DFT results

According to r²SCAN, La4Mg4N4S3O (space group Cm, #8) (remark: doubtful: the cell and its end members may not have kept one structure) has an energy of mixing from MgLaNO and MgLaNS in the Pmc21 structure of 75.22 meV/atom.